We ran HSE06 on r2SCAN geometries on a Ga atom (bonded to 4 O; 3.20 Å from the defect) at an O vacancy holding one H (charge +1; as H on metal; the missing O was bonded to 3 In; nearest metals In at 2.0 Å, In at 2.1 Å, In at 2.3 Å, Zn at 3.1 Å and In at 3.1 Å) in a-InGaZnO4 (remark: such values missed their lab check; a learned potential made the glass) and found that its C_Q(⁷¹Ga) is -16.6 MHz. When polar orthorhombic (Pca21) HfO2 with Al on 6.25% of the cation sites, Ce on 3.12% of the cation sites and compensating vacancies on 1.56% of the O sites (stress-free, one quasi-random Hf29Al2CeO63 cell, uniform polarization reversal with the polar and spacer layers swapping roles) is calculated with DFT (PBEsol) (remark: the same calculation in r2SCAN+rVV10 missed its lab check; another path to the same state is lower; real films switch at far lower fields), the intrinsic coercive field from the maximum slope of the switching path, forward is 15.1 MV/cm and the ideal coercive field from the steepest point of the switching energy profile, backward is 10.4 MV/cm. We ran r2SCAN+rVV10 on tetragonal (P42/nmc) ZrO2 with Al on 9.38% of the cation sites and V on 9.38% of the cation sites (stress-free, one quasi-random Zr26Al3V3O64 cell) (remark: the tetragonal cell is distorted, and is tetragonal only on average; the cell is held, and may deform if free) and found that its average Z*_Born(Al) is 3.32 e, its average Z*_Born(Zr) is 5.42 e, its average Z*_Born(V) is 5.39 e and its average Z*_Born(O) is -2.61 e. We ran transition-state theory on HSE06-D3(BJ)//r2SCAN+rVV10 with a CCSD(T) cluster correction on the etch step (*O)2SiF2 + COF2(g) → (*O)SiF3 + *OCOF (COF2 breaking the Si-O back bond; once the site has reacted with 1 HF) on α-cristobalite SiO2(101) with a surface F concentration of 4.9 × 10¹⁴ atoms/cm² (supercell cross-section 1.63 nm²) (remark: r2SCAN+rVV10 missed its lab check on barriers) and found that its common logarithm of the rate in s⁻¹ per empty site for crossing the barrier from the gas at 1 Torr and 25 °C is -33.3, its common logarithm of the rate in s⁻¹ per empty site for crossing the barrier from the gas at 1 Torr and 250 °C is -19.0, its common logarithm of the rate in s⁻¹ per empty site for crossing the barrier from the gas at 1 Torr and 600 °C is -11.1, its base-10 logarithm of the first-order rate constant in s⁻¹ for reaction of the adsorbed reactant at 25 °C is -25.7 and its base-10 logarithm of the first-order rate constant in s⁻¹ for reaction of the adsorbed reactant at 250 °C is -10.3.